Calculated properties

We ran r2SCAN with HSE06 band edges on S<sub>Zn</sub> in rhombohedral ordered ZnSe<sub>0.8</sub>S<sub>0.2</sub> [#160] (Wyckoff position 3a at (0, 0, 0.6), chemical potentials most favourable to the defect) and found that its formation energy with Fermi level at valence band top (charge +2) is 1.94 eV, its formation energy with Fermi level at valence band top (charge +1) is 1.98 eV, its formation energy with Fermi level at valence band top (charge 0) is 2.40 eV, its formation energy with Fermi level at valence band top (charge -1) is 4.11 eV and its formation energy with Fermi level at valence band top (charge -2) is 5.82 eV.
When Li<sub>Cd</sub> in cubic ordered CdTe<sub>0.25</sub>Se<sub>0.75</sub> [#215] (Δμ at the growth limit of lowest defect ΔH<sub>f</sub>) is calculated with r2SCAN+rVV10 with HSE06 band edges (remark: further charges may be stable), the formation energy with Fermi level at valence band top (charge +1) is 1.16 eV, the formation energy with Fermi level at valence band top (charge 0) is 1.04 eV and the formation energy with Fermi level at valence band top (charge -1) is 1.24 eV.
We ran r2SCAN with HSE06 band edges on Li<sub>Pb</sub> in rhombohedral Li<sub>8</sub>PbO<sub>6</sub> [#148] (Δμ at the growth limit of lowest defect ΔH<sub>f</sub>) and found that its formation energy with Fermi level at valence band top (charge -2) is 7.18 eV and its formation energy with Fermi level at valence band top (charge -3) is 9.85 eV.
We ran r2SCAN with HSE06 band edges on Sm<sub>Lu</sub> in scheelite LuVO<sub>4</sub> (Δμ at the growth limit of lowest defect ΔH<sub>f</sub>) (remark: further charges may be stable) and found that its formation energy with Fermi level at valence band top (charge 0) is 0.34 eV.